Simulation summary

Hf6RuAl2 (No. 189), neutral Ru antisite on the Hf site (13-fold site), relative to the pure elements, supercell of 27 atoms | DFT (r2SCAN) | defect formation enthalpy ΔHf: 0.43 eV
Al2AsBi (No. 122), neutral As antisite on the Al site, relative to the pure elements, supercell of 32 atoms | PET-OMat-S (machine-learned potential) | defect formation enthalpy ΔHf: 1.30 eV
BaYPt2P2 (No. 164), neutral interstitial P, relative to the pure elements, supercell of 24 atoms | DFT (r2SCAN) | defect formation enthalpy ΔHf: 1.86 eV
defect chalcopyrite CdAl2S4, neutral Al vacancy (site 1 of 2), relative to the pure elements, supercell of 35 atoms | DFT-PBEsol | defect formation enthalpy ΔHf: 5.65 eV
Na2SrSnI6 (No. 146), neutral Sr vacancy, relative to the pure elements, supercell of 40 atoms | AM05 (remark: doubtful: it includes the strain energy of another functional's geometry) | defect formation enthalpy ΔHf: 5.77 eV
ordered Mg2.5Zn0.5Ag2 (No. 123), neutral Mg vacancy (site 3 of 3), relative to the pure elements, supercell of 40 atoms | DFT (LDA) (remark: doubtful: it includes the strain energy of another functional's geometry) | defect formation enthalpy ΔHf: 1.20 eV
ordered BaSe0.5Te0.5 (No. 123), neutral Ba vacancy (next to 4 Se and 2 Te), relative to the pure elements, supercell of 32 atoms | optB86b-vdW (remark: doubtful: it includes the strain energy of another functional's geometry) | defect formation enthalpy ΔHf: 6.62 eV
CuCoNiO4 (No. 74), neutral Ni antisite on the Co site, relative to the pure elements, supercell of 28 atoms | r2SCAN+rVV10 (remark: doubtful: it includes the strain energy of another functional's geometry) | defect formation enthalpy ΔHf: 0.64 eV
Rh3IrGe4 (No. 6), neutral Ge antisite on the Ir site, relative to the pure elements, supercell of 32 atoms | PET-OMat-S (machine-learned potential) | defect formation enthalpy ΔHf: 1.21 eV
Ag3As2O8 (P-1), neutral Li interstitial, 26-atom cell, from the pure elements | r2SCAN+SOC (remark: doubtful: it includes the strain energy of another functional's geometry) | defect formation enthalpy ΔHf: -3.88 eV
TiVSi4 (C2/m), neutral Ti vacancy, 36-atom cell, from the pure elements | PET-OMAD-S (machine-learned potential) | defect formation enthalpy ΔHf: 2.56 eV
rhombohedral LaGaO3 (No. 167), neutral La vacancy, relative to the pure elements, supercell of 30 atoms | DFT (r2SCAN) | defect formation enthalpy ΔHf: 13.67 eV
SrTiPt2Al (I-4m2), neutral Al-on-Ti antisite, 25-atom cell, from the pure elements | PET-OMAD-S (machine-learned potential) | defect formation enthalpy ΔHf: -0.48 eV
BaCa6Mg2 (No. 123), neutral Xe at an interstitial site, relative to the pure elements, supercell of 36 atoms | optPBE-vdW (remark: doubtful: it includes the strain energy of another functional's geometry) | defect formation enthalpy ΔHf: 2.06 eV
In3GaAl3As7 (Imm2), neutral As vacancy (site 6 of 7), 28-atom cell, from the pure elements | hybrid DFT (HSE06) (remark: doubtful: it includes the strain energy of another functional's geometry) | defect formation enthalpy ΔHf: 3.28 eV
TiTa2W5 (No. 139), neutral W antisite on the Ti site, relative to the pure elements, supercell of 32 atoms | hybrid DFT (HSE06) (remark: doubtful: it includes the strain energy of another functional's geometry) | defect formation enthalpy ΔHf: -0.62 eV
Pd12AgSn3 (No. 123), neutral Pd vacancy (site 5 of 5), relative to the pure elements, supercell of 32 atoms | DFT (r2SCAN) | defect formation enthalpy ΔHf: 1.04 eV
ZrFe3Ge2 (P63/mmc), neutral Fe interstitial, 36-atom cell, from the pure elements | r2SCAN+rVV10 | defect formation enthalpy ΔHf: 0.79 eV
WVS2Se2 (No. 156), neutral Se vacancy (site 2 of 4), relative to the pure elements, supercell of 36 atoms | MACE-MPA-0 (machine-learned potential) (remark: doubtful: it includes the strain energy of another functional's geometry) | defect formation enthalpy ΔHf: 2.34 eV
ordered Cd0.5Zn1.5SnO4 (No. 166), neutral Cd antisite on the Zn site, relative to the pure elements, supercell of 28 atoms | r2SCAN+D3(BJ) | defect formation enthalpy ΔHf: 0.89 eV
Hf2ZrAgN (No. 123), neutral B at an interstitial site, relative to the pure elements, supercell of 30 atoms | r2SCAN+SOC (remark: doubtful: it includes the strain energy of another functional's geometry) | defect formation enthalpy ΔHf: -0.23 eV
ordered Zr1.5Ti1.5V2Si3 (No. 38), neutral interstitial vanadium, relative to the pure elements, supercell of 32 atoms | hybrid DFT (HSE06) (remark: doubtful: it includes the strain energy of another functional's geometry) | defect formation enthalpy ΔHf: 2.33 eV
ordered Cd0.375Zn0.625Te (No. 25), neutral Cd antisite on the Zn site (site 1 of 4), relative to the pure elements, supercell of 32 atoms | DFT (LDA) (remark: doubtful: it includes the strain energy of another functional's geometry) | defect formation enthalpy ΔHf: -0.09 eV
ordered In0.625Al0.375P0.125Sb0.875 (No. 6), neutral In vacancy (site 4 of 5), relative to the pure elements, supercell of 32 atoms | DFT (LDA) (remark: doubtful: it includes the strain energy of another functional's geometry) | defect formation enthalpy ΔHf: 2.78 eV
La2Rh3ZnGe4 (No. 115), neutral Ge vacancy (site 3 of 3), relative to the pure elements, supercell of 30 atoms | hybrid DFT (HSE06) (remark: doubtful: it includes the strain energy of another functional's geometry) | defect formation enthalpy ΔHf: 1.90 eV
Ti4Pd4Zn (No. 139), neutral Zn antisite on the Ti site, relative to the pure elements, supercell of 27 atoms | PET-OMAD-S (machine-learned potential) | defect formation enthalpy ΔHf: 0.12 eV
ordered Pd2ZnSn0.5Ge0.5 (No. 123), neutral Pd vacancy, relative to the pure elements, supercell of 32 atoms | optB88-vdW (remark: doubtful: it includes the strain energy of another functional's geometry) | defect formation enthalpy ΔHf: 0.46 eV
Hf3GaC2 (No. 194), neutral N at an interstitial site, relative to the pure elements, supercell of 36 atoms | r2SCAN+SOC (remark: doubtful: it includes the strain energy of another functional's geometry) | defect formation enthalpy ΔHf: -0.58 eV
Mg3TaIr4 (No. 123), neutral Ta vacancy, relative to the pure elements, supercell of 32 atoms | PET-OMat-S (machine-learned potential) | defect formation enthalpy ΔHf: 5.21 eV
Ba6Mg2In (Fmmm), neutral Ba vacancy (next to 9 Ba, 2 In and 2 Mg), 27-atom cell, from the pure elements | BEEF-vdW (remark: doubtful: it includes the strain energy of another functional's geometry) | defect formation enthalpy ΔHf: 1.52 eV
LaZnSi (P63/mmc), neutral Zn vacancy, 24-atom cell, from the pure elements | PET-MAD-S 1.6 (machine-learned potential) | defect formation enthalpy ΔHf: 1.07 eV
MgHfNi4 (No. 216), neutral Hf antisite on the Mg site, relative to the pure elements, supercell of 24 atoms | N12 (remark: doubtful: it includes the strain energy of another functional's geometry) | defect formation enthalpy ΔHf: -0.27 eV